Computed values

The (103) surface of tetragonal As2 Nd1 Ni2 (I4/mmm) (terminated by Ni over As) was studied in r2SCAN, where its surface energy equals 0.72 J/m².
the FeB-type YPt (1 0 0) surface (outermost layer Pt, subsurface Y) was studied in r2SCAN, where its surface energy equals 1.34 J/m².
Within r²SCAN+rVV10, the TcSbO$_2$F$_8$ (1 0 $\bar{1}$) surface (P2$_1$/c) (outermost layer 2 F, subsurface F) is found to have a surface energy of 0.22 J/m².
Within r2SCAN, the Ta$_6$SnSb (1 0 0) surface (Pm$\bar{3}$) (outermost layer a half-occupied layer of Ta$_2$Sb, subsurface Ta) is found to have a surface energy of 2.28 J/m².
the Gd$_5$Au$_2$Sb (0 0 1) surface (I4/mcm) (outermost layer a half-occupied layer of Sb, subsurface 2 Gd) was studied in r2SCAN, where its surface energy equals 0.83 J/m².
the MnRuAs (10$\bar{1}$0) surface (P$\bar{6}$2m) (outermost layer Mn, subsurface As) was studied in r2SCAN, where its surface energy equals 1.62 J/m².
The (0001) surface of PtSe (R-3m) (ending in Se over Pt) was studied in r²SCAN+rVV10, where its surface energy equals 0.33 J/m².
Within r²SCAN+U, the (001) surface of BaFe4InO7 (P21) (ending in Fe over O) is found to have a surface energy of 1.02 J/m².
The (001) surface of HgSn3SbP (P21/m) (ending in Sb over 2 Sn) was studied in r²SCAN+rVV10, where its surface energy equals 0.37 J/m².
the Ni$_2$RhTe$_6$ (10$\bar{1}$2) surface (P$\bar{3}$1m) (outermost layer a half-occupied layer of Te, subsurface a half-occupied layer of Te, Ni, a half-occupied layer of Te and Rh) was studied in r²SCAN+rVV10, where its surface energy equals 0.58 J/m².
the ZnO$_2$ (1 1 0) surface (Pa$\bar{3}$) (outermost layer O, subsurface Zn$_2$O$_2$) was studied in r2SCAN, where its surface energy equals 1.47 J/m².
Within r2SCAN, the Ca$_2$Rh$_5$B$_4$ (1 1 1) surface (Fmmm) (outermost layer a half-occupied layer of Rh, subsurface Ca) is found to have a surface energy of 1.93 J/m².
the C$_9$H$_4$FeN$_2$O$_4$ (1 0 $\bar{2}$) surface (P2$_1$/c) (outermost layer OH, subsurface H) was studied in r²SCAN+rVV10, where its surface energy equals 0.23 J/m².
the Ba$_3$Se$_4$I$_2$ (1 1 0) surface (C2/c) (outermost layer I, subsurface Se) was studied in r²SCAN+rVV10, where its surface energy equals 0.61 J/m².
the ordered Hf$_{0.5}$Zr$_{0.5}$N (10$\bar{1}$1) surface (R$\bar{3}$m) (outermost layer a half-occupied layer of Hf, subsurface N) was studied in r2SCAN, where its surface energy equals 2.31 J/m².
the Pd$_2$Al (1 0 0) surface (Pnma) (outermost layer Pd, subsurface Pd and Al) was studied in r2SCAN, where its surface energy equals 1.75 J/m².
The (110) surface of ZnScCrS4 (Imma) (ending in half a plane of Zn over S) was studied in r2SCAN, where its surface energy equals 0.68 J/m².
the Sc$_8$CO$_3$N$_3$ (10$\bar{1}$1) surface (R$\bar{3}$m) (outermost layer a half-occupied layer of O$_2$N, subsurface 4 Sc) was studied in r2SCAN, where its surface energy equals 2.19 J/m².
the type-II clathrate Ge (1 1 1) surface (outermost layer 6 Ge, subsurface 3 Ge) was studied in r2SCAN, where its surface energy equals 0.82 J/m². Experiment gives Ge (phase not stated) a surface energy of 0.76 J/m² (single crystal, (111) face, 1209 K).
Within r2SCAN, the Au$_2$PdIn (1 0 0) surface (P4/mmm) (outermost layer a half-occupied layer of AuIn, subsurface AuPd) is found to have a surface energy of 1.10 J/m².
Within r2SCAN, the (11-20) surface of ZnAlAsSe (R3m) (ending in ZnAlAsSe over ZnAlAsSe) is found to have a surface energy of 0.64 J/m².
the Cs$_2$GeSe$_3$ (2 0 $\bar{1}$) surface (C2/m) (outermost layer Cs, subsurface Se) was studied in r²SCAN+rVV10, where its surface energy equals 0.33 J/m².
Within r2SCAN, the Ir$_3$Si$_2$ (10$\bar{1}$0) surface (P$\bar{3}$m1) (outermost layer a half-occupied layer of Ir, subsurface IrSi) is found to have a surface energy of 2.45 J/m².
the LaRuBN (1 1 0) surface (P4/nmm) (outermost layer a half-occupied layer of LaBN, subsurface Ru) was studied in r2SCAN, where its surface energy equals 1.34 J/m².